N$_3$Nb$_2$Ti (P$\bar{6}$m2)
functional: optB88-vdW
density of states within about 0.4 eV of the Fermi level: 0.452 states/eV per atom

Au$_6$Mg (P4/mmm), $\mathrm{V_{Au}}$[0] defect (8-fold site), calculated in a cell of 28 atoms
functional: MS1
density of states within about 0.4 eV of the Fermi level: 0.269 states/eV per atom

MgNi$_2$ (Fd$\bar{3}$m), $\mathrm{Co_{Ni}}$ defect, 1 in every 16 substituted
functional: HSEsol
density of states within about 0.4 eV of the Fermi level: 0.250 states/eV per atom
spin polarisation near the Fermi level: 7.23 %
largest spin moment on one atom: 1.892 μB

HfTa4Nb2C7 (C2/m), neutral Ta vacancy (site 2 of 2), 28-atom cell
functional: PBEsol
density of states within about 0.4 eV of the Fermi level: 0.269 states/eV per atom

Al$_3$CrLa$_2$ (P6$_3$/mmc), $\mathrm{Mn_{Cr}}$ defect, 1 in every 6 substituted
functional: r2SCAN
density of states within about 0.4 eV of the Fermi level: 0.590 states/eV per atom
spin polarisation near the Fermi level: 7.87 %
net spin moment of the cell: 20.14 μB
largest spin moment on one atom: 4.040 μB

La2Ni4GeSb3 (P-4m2), Si substituting for Sb (4-fold site), 1 in 12
functional: r2SCAN+rVV10
density of states within about 0.4 eV of the Fermi level: 0.503 states/eV per atom

Hf4S4Se3Te (P3m1), As substituting for S (site 1 of 4), 1 in 12
functional: HSE06+D3(BJ)
density of states within about 0.4 eV of the Fermi level: 0.116 states/eV per atom

MoPt$_2$Si$_3$ (Pmc2$_1$), $\mathrm{Ag_{Pt}}$ defect (10-fold site), 1 in every 8 substituted
functional: HSE06
density of states within about 0.4 eV of the Fermi level: 0.197 states/eV per atom

N$_8$Ti$_7$Zr (Cmmm), $\mathrm{S_{N}}$ defect (site 1 of 3), 1 in every 16 substituted
functional: HSE06
density of states within about 0.4 eV of the Fermi level: 0.326 states/eV per atom

AlMn$_3$Te$_6$ (P1), $\mathrm{P_{Te}}$ defect (next to 5 Mn), 1 in every 18 substituted
functional: r2SCAN
density of states within about 0.4 eV of the Fermi level: 0.418 states/eV per atom
spin polarisation near the Fermi level: 35.80 %
net spin moment of the cell: 31.63 μB
largest spin moment on one atom: 3.896 μB

Al$_8$Pt$_5$Ru$_3$ (Pm$\bar{3}$m)
functional: LDA
remark: doubtful
density of states within about 0.4 eV of the Fermi level: 0.426 states/eV per atom

CuInNi$_2$ (Cmcm)
functional: WC
density of states within about 0.4 eV of the Fermi level: 0.576 states/eV per atom

MoReS$_8$W$_2$ (Imm2)
functional: GFN1-xTB (tight binding)
remark: doubtful: it relaxed to a cell whose proportions differ from the given one's by over 8%
density of states within about 0.4 eV of the Fermi level: 0.230 states/eV per atom

GaLa$_5$Pd$_2$ (Fmmm), $\mathrm{V_{La}}$[0] defect (14-fold site), calculated in a cell of 32 atoms
functional: BEEF-vdW
density of states within about 0.4 eV of the Fermi level: 1.220 states/eV per atom

Ta4NbW (P4/mmm)
functional: PBEsol
density of states within about 0.4 eV of the Fermi level: 1.129 states/eV per atom

CaPdCuZn (R3m)
functional: PBEsol
density of states within about 0.4 eV of the Fermi level: 0.414 states/eV per atom

Ca$_2$CuPd$_2$ (Immm), $\mathrm{V_{Ca}}$[0] defect, calculated in a cell of 30 atoms
functional: r2SCAN
density of states within about 0.4 eV of the Fermi level: 0.340 states/eV per atom

Al$_2$Au$_8$Mg (P$\bar{1}$), $\mathrm{Mg_{i}}$[0] defect, calculated in a cell of 33 atoms
functional: r2SCAN-L
density of states within about 0.4 eV of the Fermi level: 0.234 states/eV per atom

Ni$_8$Zn$_3$Zr (P3m1), $\mathrm{Al_{Zn}}$ defect (next to 12 Ni, 1 Zn and 3 Zr), 1 in every 9 substituted
functional: HSE06
density of states within about 0.4 eV of the Fermi level: 0.533 states/eV per atom

1T-Te$_2$Zr (P$\bar{3}$m1), $\mathrm{Ga_{Zr}}$ defect, 11.1% Ga substitution
functional: r2SCAN+D3(BJ)
density of states within about 0.4 eV of the Fermi level: 0.281 states/eV per atom

NbS$_6$Sn$_2$ (C2/m)
functional: rVV10
density of states within about 0.4 eV of the Fermi level: 0.313 states/eV per atom

AsB$_3$In$_3$P$_5$ (P3m1), $\mathrm{Ga_{B}}$ defect (next to 3 As and 1 P), 1 in every 9 substituted
functional: PBEsol
density of states within about 0.4 eV of the Fermi level: 0.124 states/eV per atom

antiperovskite CCo$_3$Mg, $\mathrm{Pb_{Mg}}$ defect, 1 in every 8 substituted
functional: rev-vdW-DF2
remark: doubtful
density of states within about 0.4 eV of the Fermi level: 0.911 states/eV per atom
net spin moment of the cell: 6.546 μB

Ta4Al2CN (P-3m1)
functional: HSE06
density of states within about 0.4 eV of the Fermi level: 0.238 states/eV per atom

HfN$_7$Zr$_6$ (I4/mmm), $\mathrm{O_{N}}$ defect (site 2 of 4), 14.3% O substitution
functional: r2SCAN
density of states within about 0.4 eV of the Fermi level: 0.340 states/eV per atom

SrLaRu2Ge2 (P4mm)
functional: optB88-vdW
density of states within about 0.4 eV of the Fermi level: 0.643 states/eV per atom

Au$_4$CuMg$_2$Sn (R$\bar{3}$m), $\mathrm{V_{Au}}$[0] defect (14-fold site), calculated in a cell of 32 atoms
functional: HSE06
density of states within about 0.4 eV of the Fermi level: 0.245 states/eV per atom

Y3Si2 (P4/mbm), Gd substituting for Y (4-fold site), 1 in 18
functional: PBEsol+SOC
density of states within about 0.4 eV of the Fermi level: 0.846 states/eV per atom
net spin moment of the cell: 8.053 μB
largest spin moment on one atom: 6.903 μB
largest orbital moment on one atom, in size: 0.028 μB

O$_4$ScVZn (Imma), $\mathrm{v_{Sc}}$[0] defect, calculated in a cell of 28 atoms
functional: BEEF-vdW
density of states within about 0.4 eV of the Fermi level: 0.277 states/eV per atom
spin polarisation near the Fermi level: 98.43 %
net spin moment of the cell: 5 μB
largest spin moment on one atom: 1.192 μB

Cu$_{10}$Hf$_5$Zr (I4mm)
functional: SOGGA
density of states within about 0.4 eV of the Fermi level: 0.577 states/eV per atom

LaNRh$_2$Si$_2$ (I4/mmm), $\mathrm{P_{N}}$ defect, 1 in every 5 substituted
functional: HSE12
density of states within about 0.4 eV of the Fermi level: 0.245 states/eV per atom

CuRu$_6$Ta$_5$ (Immm), $\mathrm{V_{Ta}}$[0] defect (site 1 of 3), calculated in a cell of 24 atoms
functional: r2SCAN
density of states within about 0.4 eV of the Fermi level: 0.386 states/eV per atom